Relaxed structures from a DFT study of these cases:
- C on Si's site with added H near the interface of SiO2 on 4H-SiC(11-20)
- C on Si's site near the interface of SiO2 on 4H-SiC(11-20)

They can include metastable forms and reference structures, such as a clean host or a free molecule. Learned potentials proposed many of the starting structures, and made any amorphous part.

A periodic cell (C81H5O57Si105, charge -3), relaxed in r2SCAN:
248
Lattice="10.6618 0 0 0 10.0772 0 0.455 0.5969 26.1351" pbc="T T T"
C 8.102 2.114 0.525
Si 2.802 0.154 0.643
C 2.826 2.08 0.598
C 6.401 9.532 0.609
Si 8.112 0.205 0.723
C 4.542 7.069 0.665
C 10.044 7.224 0.744
Si 6.325 7.64 0.691
C 1.081 9.515 0.744
Si 1.028 2.639 0.801
Si 6.325 2.72 0.799
C 0.933 4.532 0.793
Si 4.573 5.189 0.754
Si 9.919 5.353 0.815
C 6.338 4.592 0.854
Si 1.172 7.67 0.902
Si 5.441 0.123 2.164
Si 0.136 0.172 2.227
Si 3.698 2.666 2.214
Si 9.024 2.729 2.158
C 7.267 7.107 2.224
C 3.669 9.613 2.196
C 9.012 9.66 2.227
C 5.463 2.031 2.275
C 0.122 2.053 2.272
C 3.685 4.551 2.263
C 9.03 4.618 2.287
Si 1.912 5.166 2.315
Si 3.734 7.726 2.272
Si 9.037 7.773 2.25
Si 7.25 5.229 2.358
C 1.979 7.035 2.378
Si 2.793 0.165 3.745
C 8.134 2.09 3.722
C 6.351 9.625 3.733
Si 8.116 0.197 3.779
C 2.797 2.058 3.757
Si 1.018 2.678 3.814
Si 6.349 2.683 3.815
C 1.021 4.56 3.839
Si 4.579 5.206 3.82
Si 9.911 5.216 3.832
C 4.604 7.098 3.79
C 9.907 7.111 3.784
Si 1.027 7.725 3.845
Si 6.367 7.746 3.764
C 1.02 9.608 3.762
C 6.351 4.578 3.869
Si 0.128 0.15 5.314
Si 5.463 0.192 5.293
C 0.126 2.052 5.33
C 5.464 2.067 5.332
Si 3.696 2.684 5.317
Si 9.014 2.687 5.304
C 9.013 4.579 5.343
C 7.245 7.116 5.317
Si 3.693 7.727 5.32
Si 9.02 7.742 5.323
C 3.683 9.616 5.297
C 9.012 9.62 5.297
C 3.709 4.573 5.358
Si 1.912 5.204 5.373
Si 7.244 5.215 5.423
C 1.919 7.094 5.354
Si 2.794 0.171 6.848
Si 8.121 0.17 6.829
C 8.131 2.038 6.819
C 2.782 2.066 6.841
C 4.585 7.109 6.848
Si 6.348 7.778 6.837
C 6.337 9.643 6.823
Si 1 2.687 6.879
Si 6.375 2.687 6.91
C 0.982 4.578 6.895
Si 4.637 5.209 6.902
Si 9.841 5.212 6.901
C 9.898 7.111 6.859
Si 1.012 7.733 6.862
C 1.018 9.617 6.856
C 6.432 4.551 7.014
Si 10.795 0.195 8.394
C 5.43 2.034 8.394
C 10.769 2.071 8.408
Si 3.675 2.68 8.377
Si 8.941 2.692 8.385
C 7.241 4.386 8.399
C 3.681 4.575 8.392
C 8.851 4.55 8.394
Si 1.903 5.21 8.402
H 7.248 6.208 8.377
C 1.909 7.104 8.396
C 7.248 7.295 8.376
Si 3.689 7.733 8.376
Si 9.028 7.777 8.383
C 3.675 9.61 8.383
C 9.026 9.648 8.384
Si 5.446 10.238 8.376
C 6.439 4.548 9.786
C 8.128 2.037 9.947
C 2.775 2.06 9.908
Si 0.997 2.691 9.935
Si 6.374 2.688 9.875
C 0.989 4.58 9.924
Si 4.644 5.205 9.872
Si 9.847 5.212 9.88
C 4.593 7.102 9.893
C 9.911 7.112 9.915
Si 1.023 7.734 9.925
Si 6.354 7.775 9.909
C 1.01 9.622 9.933
C 6.335 9.645 9.937
Si 2.784 10.239 9.91
Si 8.126 10.248 9.925
Si 3.68 2.681 11.417
C 3.717 4.566 11.424
C 9.03 4.578 11.447
Si 1.929 5.212 11.443
Si 7.26 5.209 11.367
C 7.278 7.109 11.424
Si 3.7 7.717 11.409
Si 9.045 7.743 11.45
C 5.446 2.07 11.473
C 10.77 2.079 11.516
Si 8.999 2.685 11.453
C 1.926 7.102 11.454
C 3.675 9.604 11.464
C 9.007 9.619 11.464
Si 5.437 10.272 11.465
Si 10.777 10.255 11.464
C 2.737 2.038 12.911
Si 9.953 5.231 12.942
C 4.65 7.042 12.891
Si 6.394 7.743 12.93
C 8.079 2.045 12.998
Si 6.324 2.689 13.011
C 1.09 4.622 13.034
C 6.378 4.575 12.959
Si 4.6 5.166 12.965
C 9.953 7.111 12.999
Si 1.071 7.747 12.992
C 1.002 9.621 13.012
C 6.312 9.626 12.994
Si 2.773 10.236 12.992
Si 8.086 10.219 12.985
Si 1.02 2.725 13.051
Si 3.568 2.596 14.424
Si 8.969 2.73 14.429
Si 7.286 5.299 14.442
Si 3.859 7.685 14.382
C 9.038 4.611 14.462
C 2.076 7.208 14.526
C 7.263 7.157 14.49
Si 9.019 7.705 14.509
C 3.722 9.527 14.49
C 8.993 9.56 14.479
Si 10.703 10.216 14.505
C 5.353 2.04 14.554
C 10.715 2.037 14.587
C 3.728 4.501 14.572
Si 1.995 5.327 14.57
Si 5.45 10.225 14.563
H 8.508 9.934 15.387
H 2.868 2.106 15.629
O 4.759 7.253 15.729
O 6.439 4.993 15.816
O 0.96 5.056 15.808
O 3.076 9.455 15.844
O 6.194 9.463 15.842
O 5.455 2.689 15.894
Si 10.014 5.318 15.887
O 9.697 6.927 15.851
Si 6.294 7.816 15.944
Si 1.787 8.404 15.945
O 0.57 9.473 15.874
O 0.334 2.423 16.01
O 8.443 2.354 15.967
Si 4.988 4.284 15.957
Si 9.677 2.82 16.932
O 9.607 4.44 17.212
O 1.649 7.597 17.343
O 4.376 4.63 17.414
O 6.929 7.48 17.421
O 9.656 2.094 18.349
Si 1.724 7.796 18.931
Si 7.158 8.114 18.898
Si 4.559 4.292 18.966
O 8.601 8.87 18.976
O 3.297 8.059 19.219
O 5.858 9.055 19.151
O 3.97 2.841 19.292
O 0.625 8.92 19.347
O 6.123 4.308 19.353
O 3.737 10.453 19.62
O 1.402 6.475 19.827
Si 9.312 2.122 19.918
O 3.766 5.349 19.878
Si 4.407 9.032 19.857
Si 9.83 9.208 20
O 7.188 7.072 20.129
O 7.762 2.451 20.19
Si 3.305 1.757 20.254
O 1.708 1.973 20.268
O 9.686 0.664 20.457
O 10.175 3.208 20.742
Si 6.867 3.702 20.66
Si 2.478 5.71 20.779
Si 0.997 2.977 21.323
O 7.737 4.875 21.329
O 1.77 4.394 21.372
O 9.739 8.4 21.385
O 4.587 8.654 21.417
Si 7.168 6.361 21.584
O 3.726 1.791 21.808
O 5.778 3.281 21.75
O 3.015 6.619 22.011
O 5.647 6.364 22.148
Si 4.403 7.376 22.399
Si 5.007 2.223 22.684
O 8.098 7.026 22.715
O 1.019 2.316 22.802
Si 8.993 8.366 22.82
O 5.94 0.954 22.949
O 8.015 9.614 23.085
Si 7.223 0.688 23.916
O 8.103 2.056 23.908
O 4.398 7.89 23.914
O 4.536 2.904 24.048
O 10.123 8.273 23.969
O 10.052 3.786 24.058
Si 0.868 3.147 24.192
O 2.243 4.024 24.338
O 7.599 4.576 24.452
Si 8.652 3.318 24.778
Si 3.648 3.665 25.159
O 6.49 10.486 25.346
Si 3.959 8.344 25.407
Si 10.294 8.975 25.422
O 4.332 5.094 25.546
O 7.436 7.41 25.475
O 0.961 9.944 25.501
O 3.868 9.983 25.48
O 9.134 10.112 25.514
O 0.771 2.46 25.649
Si 7.763 5.795 25.552
O 9.377 5.643 25.705
O 2.466 7.736 25.705
H 6.018 2.904 25.754
H 1.918 5.532 26.065

A periodic cell (C81H5O57Si105, charge -1), relaxed in r2SCAN:
248
Lattice="10.6618 0 0 0 10.0772 0 0.455 0.5969 26.1351" pbc="T T T"
C 8.124 2.14 0.516
Si 2.825 0.182 0.624
C 2.846 2.105 0.589
C 6.438 9.548 0.612
Si 8.14 0.237 0.71
Si 4.598 5.213 0.726
C 4.575 7.104 0.656
C 10.072 7.248 0.73
Si 6.367 7.65 0.657
Si 1.043 2.663 0.777
Si 6.351 2.754 0.776
C 0.961 4.558 0.774
C 6.364 4.625 0.812
Si 9.945 5.377 0.777
C 1.106 9.54 0.75
Si 1.196 7.695 0.886
Si 9.042 2.758 2.139
Si 0.147 0.198 2.225
Si 5.468 0.184 2.165
Si 3.722 2.699 2.196
C 3.716 4.581 2.246
C 7.294 7.137 2.206
Si 9.069 7.796 2.229
C 3.695 9.644 2.193
C 9.036 9.684 2.22
C 0.142 2.082 2.263
C 5.484 2.07 2.263
C 9.056 4.648 2.252
Si 1.944 5.189 2.292
Si 7.274 5.25 2.317
Si 3.742 7.738 2.254
C 2.006 7.06 2.365
C 2.819 2.087 3.746
C 8.151 2.112 3.711
C 6.372 9.65 3.719
Si 2.822 0.195 3.753
Si 8.144 0.224 3.753
Si 1.036 2.708 3.801
Si 6.376 2.729 3.796
C 1.058 4.588 3.816
C 6.391 4.61 3.821
Si 4.624 5.223 3.8
Si 9.944 5.231 3.796
C 4.636 7.126 3.772
C 9.941 7.138 3.77
Si 1.06 7.742 3.823
Si 6.401 7.763 3.753
C 1.049 9.633 3.76
Si 0.148 0.193 5.307
Si 5.485 0.203 5.293
C 0.144 2.078 5.321
C 5.491 2.108 5.337
Si 3.71 2.714 5.31
Si 9.035 2.718 5.283
C 3.742 4.601 5.344
C 9.059 4.584 5.288
C 1.951 7.124 5.343
C 7.276 7.142 5.273
Si 3.726 7.744 5.313
Si 9.043 7.761 5.306
C 3.709 9.638 5.294
C 9.029 9.653 5.289
Si 1.949 5.224 5.355
Si 7.313 5.258 5.401
Si 2.806 0.186 6.838
Si 8.132 0.192 6.834
C 2.797 2.078 6.837
C 8.131 2.081 6.827
Si 9.86 5.248 6.839
C 4.605 7.118 6.848
C 9.95 7.135 6.825
Si 6.391 7.731 6.814
C 1.03 9.639 6.849
C 6.363 9.623 6.829
Si 1.015 2.718 6.862
Si 6.378 2.751 6.897
C 1.023 4.598 6.858
C 6.471 4.657 6.94
Si 4.651 5.225 6.907
Si 1.046 7.746 6.861
C 7.623 5.457 7.734
C 8.894 4.658 8.317
C 7.323 6.93 8.252
Si 9.034 7.723 8.347
Si 10.774 0.191 8.383
C 5.457 2.054 8.408
C 10.752 2.099 8.398
Si 3.679 2.688 8.382
Si 8.96 2.749 8.377
C 3.679 4.574 8.407
Si 1.897 5.208 8.396
C 1.918 7.107 8.399
Si 3.698 7.718 8.377
C 3.683 9.61 8.378
C 9.006 9.616 8.37
Si 5.464 10.233 8.374
H 6.768 4.842 9.211
C 2.761 2.05 9.905
C 8.087 2.049 9.923
Si 0.98 2.693 9.943
C 0.965 4.577 9.926
Si 9.823 5.212 9.885
C 4.577 7.058 9.902
C 9.899 7.103 9.911
Si 6.384 7.598 9.861
Si 1.011 7.72 9.924
C 6.348 9.539 9.893
C 0.994 9.618 9.926
Si 2.775 10.232 9.911
Si 8.106 10.225 9.905
Si 6.303 2.642 9.98
Si 4.529 5.168 9.966
C 6.243 4.489 10.106
Si 3.634 2.647 11.447
C 7.264 7.057 11.448
Si 3.685 7.68 11.423
Si 5.426 10.187 11.445
C 5.405 2 11.507
C 10.744 2.065 11.512
Si 8.971 2.673 11.457
C 3.628 4.531 11.491
C 8.994 4.56 11.462
Si 1.869 5.189 11.477
Si 7.217 5.163 11.52
C 1.902 7.084 11.46
Si 9.026 7.712 11.451
C 3.653 9.569 11.453
C 8.985 9.601 11.452
Si 10.759 10.242 11.47
C 2.7 2.004 12.929
C 4.622 7.002 12.906
Si 6.36 7.7 12.949
C 8.053 2.02 13.001
Si 4.554 5.124 13.021
Si 9.908 5.206 12.973
C 9.926 7.089 13.005
Si 1.045 7.719 13.009
C 0.972 9.596 13.012
C 6.284 9.588 12.992
Si 2.741 10.202 12.988
Si 8.059 10.199 12.982
Si 6.293 2.647 13.053
Si 0.984 2.701 13.064
C 6.334 4.53 13.074
C 1.035 4.598 13.061
Si 8.94 2.704 14.448
Si 3.831 7.648 14.4
Si 3.532 2.562 14.453
C 9.001 4.584 14.493
Si 7.247 5.267 14.53
C 7.233 7.127 14.51
C 2.046 7.18 14.537
Si 8.991 7.675 14.527
C 3.696 9.489 14.48
C 8.96 9.53 14.469
Si 10.669 10.191 14.513
C 5.32 2.005 14.582
C 10.685 2.01 14.592
C 3.684 4.468 14.612
Si 1.954 5.299 14.606
Si 5.422 10.187 14.58
H 8.467 9.91 15.371
H 2.839 2.05 15.651
O 4.73 7.236 15.746
O 0.928 5.035 15.843
O 6.171 9.438 15.844
O 3.033 9.453 15.81
O 5.448 2.67 15.891
O 6.402 4.993 15.908
Si 9.982 5.291 15.921
O 9.671 6.902 15.861
O 0.533 9.442 15.871
O 8.419 2.313 15.977
O 0.307 2.407 16.002
Si 4.955 4.259 16.003
Si 6.269 7.79 15.975
Si 1.757 8.382 15.959
Si 9.654 2.785 16.947
O 9.569 4.404 17.232
O 4.32 4.591 17.443
O 6.921 7.468 17.437
O 1.637 7.587 17.355
O 9.662 2.05 18.354
Si 1.723 7.794 18.948
Si 7.158 8.115 18.914
Si 4.545 4.283 19.001
O 8.604 8.865 18.971
O 5.856 9.057 19.145
O 3.302 8.046 19.209
O 3.994 2.822 19.328
O 6.116 4.328 19.359
O 0.626 8.924 19.351
O 3.719 10.437 19.632
Si 9.306 2.108 19.924
O 3.751 5.339 19.907
O 1.398 6.483 19.855
Si 4.406 9.023 19.853
Si 9.828 9.205 20.001
O 7.757 2.454 20.169
O 7.191 7.085 20.155
Si 3.301 1.741 20.273
O 1.708 1.978 20.269
O 9.672 0.654 20.478
O 10.167 3.2 20.742
Si 6.869 3.704 20.653
Si 2.467 5.711 20.808
Si 0.991 2.976 21.321
O 7.742 4.87 21.334
O 1.75 4.398 21.399
O 9.729 8.39 21.384
O 4.598 8.64 21.41
Si 7.179 6.355 21.6
O 5.79 3.263 21.748
O 3.72 1.774 21.83
O 3.02 6.614 22.039
O 5.66 6.356 22.174
Si 4.416 7.37 22.396
Si 5.01 2.217 22.681
O 8.115 7.012 22.74
O 1.022 2.305 22.802
Si 9 8.362 22.822
O 5.929 0.942 22.979
O 8.011 9.597 23.12
Si 7.22 0.684 23.922
O 8.102 2.05 23.918
O 4.428 7.912 23.911
O 4.557 2.915 24.049
O 10.064 3.793 24.048
O 10.152 8.3 23.961
Si 0.88 3.151 24.175
O 2.251 4.034 24.334
O 7.617 4.585 24.43
Si 8.665 3.326 24.751
Si 3.661 3.687 25.136
Si 3.986 8.374 25.387
Si 10.324 9.002 25.405
O 6.498 10.496 25.374
O 4.341 5.118 25.534
Si 7.792 5.818 25.506
O 7.469 7.443 25.454
O 0.987 9.982 25.521
O 3.895 10.014 25.48
O 9.166 10.136 25.516
O 0.782 2.476 25.644
H 6.038 2.908 25.747
O 9.405 5.68 25.666
O 2.494 7.769 25.698
H 1.947 5.55 26.041

A periodic cell (C81H5O57Si105, charge -1), relaxed in r2SCAN:
248
Lattice="10.6618 0 0 0 10.0772 0 0.455 0.5969 26.1351" pbc="T T T"
C 8.078 2.095 0.514
Si 2.782 0.135 0.623
C 2.797 2.058 0.577
C 6.397 9.496 0.613
Si 8.096 0.192 0.714
Si 4.542 5.168 0.711
C 4.528 7.058 0.657
C 10.026 7.202 0.739
Si 6.321 7.602 0.66
Si 0.992 2.614 0.767
Si 6.302 2.702 0.757
C 0.903 4.511 0.772
C 6.306 4.575 0.79
Si 9.891 5.332 0.781
C 1.063 9.494 0.758
Si 1.151 7.649 0.891
Si 8.993 2.711 2.138
Si 5.426 0.124 2.165
Si 0.103 0.153 2.229
C 5.434 2.011 2.241
Si 3.67 2.646 2.181
C 3.651 4.53 2.224
C 7.245 7.082 2.214
Si 9.021 7.75 2.238
C 3.652 9.594 2.194
C 8.991 9.639 2.227
C 0.092 2.037 2.257
C 8.995 4.602 2.259
Si 1.879 5.142 2.288
Si 7.215 5.198 2.287
Si 3.696 7.69 2.254
C 1.958 7.013 2.371
C 2.763 2.037 3.73
C 8.108 2.069 3.717
C 6.34 9.583 3.722
Si 2.781 0.145 3.753
Si 8.107 0.175 3.765
Si 0.982 2.665 3.796
Si 6.32 2.651 3.773
C 0.975 4.546 3.811
C 6.31 4.542 3.77
Si 4.54 5.173 3.772
Si 9.873 5.196 3.809
C 4.589 7.075 3.773
C 9.891 7.099 3.784
Si 1.012 7.703 3.83
Si 6.36 7.702 3.773
C 1.005 9.593 3.766
Si 0.114 0.16 5.318
C 5.43 2.001 5.292
C 0.104 2.05 5.328
Si 3.656 2.659 5.286
Si 8.989 2.683 5.302
C 3.622 4.551 5.29
C 8.983 4.569 5.329
Si 1.856 5.19 5.345
Si 7.206 5.173 5.292
C 7.241 7.066 5.307
Si 3.684 7.7 5.318
Si 9.004 7.718 5.328
C 3.668 9.587 5.295
C 8.996 9.611 5.303
Si 5.452 10.187 5.299
C 1.898 7.086 5.351
C 6.237 4.497 6.702
Si 2.787 0.165 6.845
C 2.774 2.061 6.835
C 8.098 2.057 6.84
Si 6.313 2.65 6.816
Si 4.525 5.178 6.817
C 4.573 7.069 6.843
Si 8.115 0.158 6.856
Si 0.99 2.696 6.873
C 0.964 4.581 6.893
Si 9.823 5.219 6.904
C 9.896 7.112 6.865
Si 6.38 7.606 6.899
Si 1.013 7.725 6.88
C 6.358 9.545 6.858
C 1.006 9.619 6.858
H 6.748 4.844 7.61
Si 10.779 0.197 8.402
C 5.462 2.062 8.38
C 10.758 2.104 8.415
Si 3.684 2.695 8.372
Si 8.966 2.755 8.394
C 3.683 4.581 8.377
Si 1.902 5.215 8.416
C 1.922 7.113 8.403
Si 3.702 7.725 8.378
Si 9.038 7.727 8.432
C 3.687 9.617 8.377
C 9.011 9.621 8.392
Si 5.469 10.239 8.383
C 8.899 4.665 8.47
C 7.329 6.929 8.514
C 7.625 5.457 9.037
C 2.794 2.08 9.903
C 8.13 2.087 9.935
Si 6.379 2.759 9.898
C 6.489 4.668 9.861
Si 4.662 5.229 9.876
Si 9.875 5.253 9.948
C 4.616 7.121 9.897
Si 6.403 7.734 9.947
Si 1.054 7.755 9.943
C 6.364 9.628 9.922
C 1.027 9.65 9.935
Si 2.803 10.267 9.918
Si 8.133 10.272 9.926
Si 1.016 2.727 9.955
C 1.036 4.606 9.962
C 9.962 7.139 9.952
Si 3.699 2.717 11.421
C 3.758 4.596 11.437
Si 7.329 5.264 11.412
Si 3.736 7.739 11.428
C 5.478 2.121 11.46
C 10.794 2.105 11.521
Si 9.025 2.723 11.475
C 9.079 4.592 11.501
Si 1.972 5.237 11.467
C 1.963 7.135 11.469
C 7.308 7.149 11.484
Si 9.074 7.77 11.474
C 3.704 9.635 11.456
C 9.027 9.657 11.467
Si 5.47 10.293 11.451
Si 10.802 10.289 11.48
C 2.767 2.069 12.911
C 4.678 7.07 12.906
C 8.107 2.078 13.008
Si 6.36 2.738 13.031
C 6.423 4.611 13.024
Si 4.648 5.191 12.991
Si 9.987 5.257 12.986
C 9.983 7.143 13.022
Si 1.101 7.772 13.016
Si 6.411 7.777 12.971
C 1.025 9.65 13.018
C 6.325 9.671 12.997
Si 2.792 10.266 12.989
Si 8.105 10.263 12.998
Si 1.047 2.758 13.063
C 1.125 4.654 13.057
Si 3.597 2.631 14.433
Si 8.999 2.767 14.448
Si 3.883 7.712 14.399
C 9.071 4.646 14.502
Si 7.313 5.332 14.502
C 2.102 7.238 14.54
C 7.289 7.196 14.522
Si 9.049 7.733 14.543
C 3.747 9.555 14.486
C 9.013 9.59 14.479
Si 10.723 10.249 14.517
C 5.382 2.074 14.562
C 10.746 2.068 14.593
C 3.759 4.534 14.586
Si 2.026 5.355 14.601
Si 5.473 10.259 14.584
H 8.523 9.97 15.383
H 2.899 2.121 15.63
O 4.777 7.295 15.745
O 0.996 5.089 15.838
O 3.082 9.513 15.815
O 6.218 9.5 15.849
O 5.508 2.732 15.877
O 6.465 5.05 15.882
Si 10.049 5.344 15.929
O 9.729 6.956 15.877
O 0.584 9.498 15.876
O 8.475 2.373 15.975
O 0.365 2.457 16.008
Si 5.019 4.321 15.982
Si 6.314 7.851 15.976
Si 1.808 8.439 15.959
Si 9.709 2.834 16.949
O 9.643 4.453 17.242
O 4.372 4.632 17.425
O 6.94 7.512 17.445
O 1.682 7.637 17.351
O 9.688 2.081 18.348
Si 1.744 7.788 18.949
Si 7.167 8.137 18.928
Si 4.558 4.262 18.973
O 8.614 8.882 18.99
O 3.326 8.004 19.241
O 5.863 9.078 19.174
O 4.02 2.781 19.252
O 6.12 4.308 19.363
O 0.646 8.911 19.374
O 3.672 10.407 19.625
O 1.402 6.457 19.82
Si 9.319 2.113 19.913
O 3.739 5.275 19.907
Si 4.407 9.018 19.869
Si 9.847 9.209 20.012
Si 3.297 1.742 20.224
O 1.71 2.02 20.23
O 7.764 2.436 20.162
O 7.193 7.086 20.151
O 9.708 0.665 20.471
O 10.161 3.212 20.743
Si 6.875 3.682 20.651
Si 2.461 5.693 20.792
Si 0.986 2.981 21.31
O 7.74 4.857 21.325
O 1.731 4.407 21.423
O 9.726 8.399 21.396
O 4.6 8.65 21.431
Si 7.172 6.34 21.586
O 3.715 1.787 21.781
O 5.811 3.235 21.76
O 3.015 6.613 22.01
O 5.652 6.347 22.16
Si 4.407 7.36 22.388
Si 4.991 2.198 22.665
O 8.109 6.985 22.734
O 1.006 2.281 22.781
Si 8.98 8.34 22.822
O 5.883 0.907 22.983
O 7.973 9.561 23.125
Si 7.174 0.642 23.923
O 8.06 2.005 23.921
O 4.398 7.871 23.915
O 4.51 2.885 24.03
O 10.022 3.747 24.038
O 10.121 8.263 23.97
Si 0.84 3.109 24.162
O 2.202 4.001 24.335
O 7.577 4.541 24.416
Si 8.625 3.283 24.744
Si 3.614 3.645 25.122
Si 3.943 8.33 25.386
Si 10.282 8.96 25.414
O 6.455 10.449 25.377
O 4.29 5.078 25.519
Si 7.742 5.773 25.491
O 7.424 7.399 25.455
O 0.947 9.936 25.529
O 3.85 9.969 25.479
O 9.127 10.094 25.522
O 0.737 2.428 25.63
H 5.994 2.861 25.723
O 9.353 5.632 25.671
O 2.451 7.724 25.702
H 1.887 5.506 26.039

A periodic cell (C81H5O57Si105, net moment 1 μB), relaxed in r2SCAN:
248
Lattice="10.6618 0 0 0 10.0772 0 0.455 0.5969 26.1351" pbc="T T T"
C 8.079 2.098 0.515
Si 2.782 0.139 0.618
C 2.799 2.061 0.576
C 6.398 9.5 0.61
Si 8.097 0.196 0.71
Si 4.543 5.172 0.705
C 4.529 7.061 0.656
C 10.027 7.205 0.74
Si 6.322 7.606 0.656
Si 0.994 2.617 0.762
Si 6.304 2.705 0.751
C 0.904 4.514 0.772
C 6.307 4.577 0.786
Si 9.893 5.336 0.779
C 1.065 9.497 0.757
Si 1.153 7.653 0.887
Si 8.995 2.714 2.132
Si 5.427 0.127 2.158
Si 0.104 0.156 2.224
C 5.436 2.014 2.24
Si 3.671 2.649 2.175
C 3.652 4.533 2.223
C 7.247 7.085 2.215
Si 3.697 7.694 2.248
Si 9.023 7.754 2.232
C 3.653 9.597 2.193
C 8.992 9.642 2.228
C 0.093 2.04 2.257
C 8.996 4.604 2.262
Si 1.88 5.146 2.282
Si 7.216 5.201 2.278
C 1.96 7.016 2.372
Si 2.782 0.148 3.747
C 2.765 2.04 3.73
C 8.11 2.073 3.72
C 6.341 9.586 3.722
Si 8.109 0.179 3.76
Si 0.984 2.667 3.79
Si 6.322 2.652 3.766
C 0.975 4.549 3.811
C 6.311 4.544 3.764
Si 4.539 5.177 3.764
Si 9.875 5.2 3.805
C 4.59 7.078 3.773
C 9.893 7.103 3.786
Si 1.015 7.707 3.825
Si 6.36 7.706 3.764
C 1.007 9.596 3.766
Si 0.118 0.163 5.312
C 5.43 1.998 5.29
C 0.107 2.054 5.329
Si 3.655 2.66 5.28
Si 8.994 2.684 5.297
C 3.619 4.553 5.288
C 8.985 4.571 5.34
Si 1.855 5.193 5.336
Si 7.206 5.175 5.277
C 7.243 7.07 5.31
Si 3.685 7.704 5.311
Si 9.006 7.726 5.32
C 3.669 9.59 5.296
C 8.997 9.617 5.304
Si 5.452 10.188 5.289
C 1.901 7.089 5.352
C 6.221 4.485 6.67
Si 2.79 0.169 6.841
C 2.777 2.066 6.837
C 8.102 2.066 6.845
Si 6.31 2.643 6.806
Si 4.519 5.181 6.806
C 4.577 7.073 6.845
Si 8.12 0.16 6.854
Si 0.992 2.696 6.869
C 0.965 4.585 6.897
Si 9.83 5.237 6.897
C 9.901 7.122 6.863
Si 6.376 7.62 6.884
Si 1.02 7.733 6.876
C 1.009 9.625 6.86
C 6.36 9.55 6.86
H 6.728 4.829 7.58
Si 10.78 0.195 8.4
C 5.468 2.07 8.386
C 10.755 2.109 8.416
Si 3.685 2.694 8.372
Si 8.962 2.747 8.402
C 3.696 4.583 8.382
Si 1.913 5.22 8.409
C 1.924 7.117 8.405
Si 3.703 7.733 8.376
Si 9.048 7.726 8.423
C 3.69 9.623 8.378
C 9.009 9.617 8.396
Si 5.471 10.241 8.385
C 8.88 4.69 8.488
C 7.322 6.928 8.499
C 7.534 5.41 8.874
C 2.796 2.08 9.904
C 8.136 2.083 9.943
Si 6.392 2.752 9.9
C 6.522 4.696 9.855
Si 4.659 5.247 9.879
C 4.613 7.13 9.901
Si 1.058 7.759 9.945
C 6.369 9.623 9.922
C 1.026 9.653 9.938
Si 2.805 10.267 9.92
Si 8.137 10.266 9.932
Si 1.019 2.714 9.957
C 1.047 4.599 9.956
Si 9.938 5.247 9.967
C 9.959 7.134 9.955
Si 6.395 7.731 9.951
Si 3.699 2.714 11.424
C 3.762 4.596 11.435
Si 3.734 7.744 11.436
C 5.483 2.123 11.457
C 10.795 2.109 11.525
Si 9.027 2.72 11.48
C 9.072 4.607 11.495
Si 1.976 5.241 11.475
Si 7.309 5.252 11.493
C 1.962 7.136 11.471
C 7.311 7.141 11.484
Si 9.079 7.771 11.485
C 3.705 9.638 11.459
C 9.029 9.655 11.471
Si 5.472 10.289 11.453
Si 10.804 10.289 11.487
C 2.769 2.07 12.912
C 4.678 7.071 12.91
C 8.11 2.08 13.01
Si 6.358 2.723 13.039
C 6.411 4.604 13.032
Si 4.634 5.193 13.003
Si 9.991 5.262 12.996
C 9.984 7.146 13.027
Si 1.103 7.775 13.025
Si 6.41 7.779 12.979
C 1.026 9.652 13.021
C 6.327 9.671 12.998
Si 2.793 10.267 12.996
Si 8.108 10.262 13.005
Si 1.05 2.757 13.071
C 1.126 4.654 13.056
Si 3.595 2.628 14.44
Si 3.882 7.713 14.408
Si 9.002 2.765 14.457
C 9.07 4.645 14.501
Si 7.317 5.335 14.516
C 2.102 7.238 14.544
C 7.288 7.196 14.524
C 3.745 9.555 14.491
C 9.014 9.592 14.485
Si 10.725 10.25 14.526
C 5.381 2.071 14.567
C 10.749 2.069 14.599
C 3.757 4.531 14.591
Si 2.026 5.357 14.61
Si 9.05 7.735 14.553
Si 5.472 10.256 14.592
H 8.524 9.972 15.39
H 2.893 2.117 15.633
O 4.779 7.292 15.746
O 0.993 5.083 15.838
O 3.083 9.51 15.818
O 6.22 9.498 15.85
O 5.502 2.726 15.879
O 6.462 5.04 15.879
Si 10.048 5.342 15.939
O 9.729 6.953 15.879
O 0.585 9.495 15.879
O 8.473 2.371 15.976
O 0.362 2.457 16.011
Si 5.014 4.316 15.996
Si 6.314 7.85 15.989
Si 1.809 8.436 15.973
Si 9.706 2.828 16.96
O 9.636 4.448 17.243
O 4.367 4.632 17.431
O 6.948 7.505 17.446
O 1.679 7.627 17.354
O 9.684 2.073 18.353
Si 7.17 8.132 18.936
Si 4.555 4.263 18.985
Si 1.743 7.784 18.957
O 8.616 8.877 18.988
O 3.325 8.005 19.235
O 5.863 9.068 19.166
O 4.009 2.785 19.255
O 6.121 4.303 19.36
O 0.644 8.908 19.371
O 3.681 10.409 19.619
O 1.402 6.453 19.826
Si 9.317 2.107 19.923
O 3.744 5.283 19.912
Si 4.408 9.016 19.867
Si 9.846 9.204 20.015
Si 3.293 1.737 20.226
O 1.706 2.008 20.231
O 7.762 2.43 20.163
O 7.196 7.08 20.156
O 9.706 0.659 20.476
O 10.161 3.208 20.744
Si 6.873 3.678 20.652
Si 2.461 5.69 20.799
Si 0.986 2.974 21.31
O 7.739 4.851 21.328
O 1.736 4.398 21.422
O 9.725 8.389 21.396
O 4.601 8.646 21.428
Si 7.172 6.334 21.592
O 3.711 1.78 21.783
O 5.804 3.234 21.756
O 3.014 6.611 22.017
O 5.652 6.343 22.164
Si 4.408 7.358 22.387
Si 4.988 2.194 22.662
O 8.109 6.978 22.741
O 1.005 2.277 22.782
Si 8.98 8.334 22.821
O 5.883 0.905 22.981
O 7.976 9.556 23.128
Si 7.174 0.64 23.918
O 8.062 2.003 23.922
O 4.403 7.872 23.915
O 4.513 2.881 24.031
O 10.024 3.75 24.04
O 10.123 8.26 23.971
Si 0.84 3.108 24.159
O 2.201 4.001 24.338
O 7.577 4.541 24.415
Si 8.626 3.283 24.737
Si 3.615 3.647 25.116
Si 3.944 8.332 25.381
Si 10.285 8.961 25.409
O 6.457 10.45 25.377
O 4.289 5.079 25.518
Si 7.743 5.776 25.484
O 7.427 7.402 25.457
O 0.951 9.936 25.529
O 3.852 9.972 25.479
O 9.132 10.096 25.525
O 0.736 2.429 25.631
H 5.994 2.859 25.721
O 9.353 5.633 25.674
O 2.454 7.724 25.704
H 1.887 5.508 26.038
